formula & space group & case & functional & result \\
\hline
AgZn$_{2}$BO$_{4}$ & I-42m & wavelength: 280, thickness: 2000, diameter: 50, bias: 3, gap: HSE06, bands: semilocal & HSE06, with r2SCAN's spin-orbit correction & theoretical band gap in the photodiode 2.05 eV \\
Ba$_{3}$ZnGa & Cmcm & - & linear response in r2SCAN & electron-phonon coupling λ 0.36 \\
PtCdBi & F-43m & gap: HSE06, wavelength: 193, period: 100, width: 30, height: 150 & r2SCAN, with independent particles & film's refractive index n at 193 nm 1.06; film's extinction coefficient k at 193 nm 2.02 \\
Cd$_{2}$Sn$_{2}$AsP$_{3}$ & C2 & temperature: 300 & Boltzmann equation in PBEsol & mean lattice thermal conductivity at 300 K by the Boltzmann equation in PBEsol 11.95 W/(m K); lattice thermal conductivity in its worst direction at 300 K by the Boltzmann equation in PBEsol 11.19 W/(m K); ratio of the best direction's lattice thermal conductivity to the worst's at 300 K by the Boltzmann equation in PBEsol 1.13; mean width of the phonons, as a share of their frequency, at 300 K by the Boltzmann equation in PBEsol 0.88 %; share of the lattice thermal conductivity that is tunnelling between modes at 300 K by the Boltzmann equation in PBEsol 0.41 % \\
Gd$_{3}$GaO & Pm-3m & (211)-oriented surface & r2SCAN meta-GGA & surface energy 1.14 J/m² \\
YSc2Pd3 & P4/mmm & - & anisotropic Eliashberg theory in r2SCAN & superconducting temperature by anisotropic Eliashberg theory in r2SCAN, with any correction for spin-orbit coupling 0.1 K \\
CrVO$_{5}$ & P4/n & - & r2SCAN+U+rVV10 & net magnetic moment 0.00 μB per atom \\
wurtzite-stannite Cu$_{2}$CdSiS$_{4}$ & - & - & r2SCAN meta-GGA & shear modulus 31 GPa; Young's modulus 82 GPa \\